Computed values

Co6ZnGaSn4 (P6/mmm, no. 191)
functional: AM05
remark: doubtful: it includes the strain energy of another functional's geometry
formation enthalpy: -0.08 eV atom⁻¹

Cs2Sn2Br3Cl2I (Amm2)
functional: WC
remark: doubtful: it includes the strain energy of another functional's geometry
formation enthalpy: -1.35 eV atom⁻¹

HfTiNS (P-3m1, no. 164)
functional: r2SCAN
formation enthalpy: -1.72 eV atom⁻¹

Ta2NiAl3 (R-3m, no. 166)
functional: r2SCAN+rVV10
formation enthalpy: -0.51 eV atom⁻¹

BaMgPd2Zn2 (P-3m1, no. 164)
functional: AM05
formation enthalpy: -0.46 eV atom⁻¹

ZrWSe3Te (P3m1)
functional: SCAN
remark: doubtful: it includes the strain energy of another functional's geometry
formation enthalpy: -0.72 eV atom⁻¹

MoTaS2Se2 (P-6m2, no. 187)
functional: PBEsol
remark: doubtful: it includes the strain energy of another functional's geometry
formation enthalpy: -0.93 eV atom⁻¹

ScMgAl (Imma)
functional: AM05
formation enthalpy: -0.18 eV atom⁻¹

ZrRuAu2 (P4/mmm, no. 123)
functional: r2SCAN+SOC
formation enthalpy: -0.46 eV atom⁻¹

Ba3MoO6 (R-3, no. 148)
functional: MS1
remark: doubtful: it includes the strain energy of another functional's geometry
formation enthalpy: -2.66 eV atom⁻¹

Ba3SrNb2O9 (P-3m1)
functional: LDA
formation enthalpy: -3.27 eV atom⁻¹

Ir4Pd2In5Ga (I4/mmm, no. 139)
functional: SCAN
remark: doubtful: it includes the strain energy of another functional's geometry
formation enthalpy: -0.25 eV atom⁻¹

LiNbRhIn (F-43m, no. 216)
functional: PBEsol
formation enthalpy: -0.39 eV atom⁻¹

Sr4BiTeSBr (I-4m2, no. 119)
functional: r2SCAN
formation enthalpy: -1.92 eV atom⁻¹

ZrNbV2N4 (Pmm2, no. 25)
functional: TM
remark: doubtful: it includes the strain energy of another functional's geometry
formation enthalpy: -1.30 eV atom⁻¹

Ba2OTe (P4/nmm, no. 129)
functional: PBEsol
remark: doubtful: two programs disagree under PBEsol
formation enthalpy: -2.21 eV atom⁻¹